Calculated properties

Cs4InI5 (100) surface in P4 by r2SCAN+rVV10 → E_surf 0.23 J m-2